Simulation summary

Q: What does SG4 give for substitutional silicon on the tin site in Pt6PdSn (space group P4/mmm, tetragonal) (1 of 4 replaced)?
A: The density of states within about 0.4 eV of the Fermi level is 0.988 states/eV per atom.

Q: What does TASK give for Cu2Au2InSb (space group Imm2, orthorhombic)?
A: The density of states within about 0.4 eV of the Fermi level is 0.260 states/eV per atom.